Within DFT (r2SCAN), the (1 1 0) surface plane of Rh7IrAl8 [Pm-3m, No. 221] is found to have a surface energy of 2.0 J/m2. The (112) surface of Zr4V3CrAs4 [P4/mmm] was studied in DFT (r2SCAN), where its surface energy equals 1.5 J/m2. Within r2SCAN+rVV10, the (11-20) surface plane of Na6Cd2O2(O2)3 [R3m, No. 160] is found to have a surface energy of 1.0 J/m2. Within r2SCAN+rVV10, the (321) surface of Na3Cd4SbS8 [P-43m] (remark: perhaps lowered by a distortion) is found to have a surface energy of 0.2 J/m2. The (10-12) surface plane of CrRu3Al2 [P-3m1, No. 164] was studied in DFT (r2SCAN), where its surface energy equals 2.5 J/m2. The (010) surface of Ca2CuTaO6 [P21/c] was studied in DFT (r2SCAN), where its surface energy equals 1.3 J/m2. The (11-1) surface of LaAlTcO5 [C2/c] was studied in DFT (r2SCAN), where its surface energy equals 1.5 J/m2. The (21-31) surface plane of Nb3Mn3ZnSi2 [P-6, No. 174] was studied in DFT (r2SCAN), where its surface energy equals 2.3 J/m2. The (111) surface of CoFeTe2 [Pc] was studied in DFT (r2SCAN) (remark: may be polar), where its surface energy equals 0.4 J/m2. The (10-10) surface plane of Pt3AlO2 [P-3m1, No. 164] was studied in DFT (r2SCAN), where its surface energy equals 1.7 J/m2. The (10-10) surface of NiAs-type CrSe [P63/mmc] was studied in r2SCAN+rVV10, where its surface energy equals 0.7 J/m2. The (120) surface of V3CoNi2Si3 [Pnma] was studied in DFT (r2SCAN), where its surface energy equals 2.5 J/m2. The (2 0 1) surface plane of orthorhombic LNO327 [Cmcm, No. 63] was studied in DFT (r2SCAN), where its surface energy equals 1.3 J/m2. The (10-12) surface plane of NaCdP [P63/mmc, No. 194] was studied in DFT (r2SCAN) (remark: perhaps lowered by a distortion), where its surface energy equals 0.4 J/m2. Within r2SCAN+rVV10, the (0001) surface of GdHBr [R-3m] is found to have a surface energy of 0.1 J/m2. Within DFT (r2SCAN), the (101) surface of LuTaRu4Sn2 [I41/amd] is found to have a surface energy of 2.2 J/m2. Within DFT (r2SCAN), the (20-21) surface plane of Sc2BiTe [P-6m2, No. 187] is found to have a surface energy of 0.8 J/m2. The (110) surface of Fe3CoAl4 [I4/mmm] was studied in DFT (r2SCAN), where its surface energy equals 2.0 J/m2. The (1 1 0) surface plane of V2MnCo3Si2 [Pn-3m, No. 224] was studied in DFT (r2SCAN), where its surface energy equals 2.4 J/m2. Within DFT (r2SCAN), the (2 1 0) surface plane of Ca21Bi8Br18 [Fm-3m, No. 225] (remark: perhaps lowered by a distortion) is found to have a surface energy of 0.4 J/m2. Within r2SCAN+rVV10, the (0 1 2) surface plane of γ-selenious anhydride (remark: may be polar) is found to have a surface energy of 0.7 J/m2. Within DFT (r2SCAN), the (2 1 1) surface plane of Ti2MnCo [Fm-3m, No. 225] is found to have a surface energy of 2.6 J/m2. Within DFT (PBEsol), the (1 1 0) surface plane of MnTh2N3 [Immm, No. 71] is found to have a surface energy of 1.6 J/m2. Within DFT (PBEsol), the (10-12) surface plane of CoMoN2 [P63/mmc, No. 194] (spin-unpolarized) is found to have a surface energy of 2.2 J/m2.